Simulation summary

orthorhombic perovskite strontium metaplumbate, (001) face / G₀W₀@r2SCAN, with the vacuum from r2SCAN / E_vac − E_VBM at the G0W0 level 6.84 eV / depth of the G0W0 quasiparticle conduction band edge below the vacuum level 5.26 eV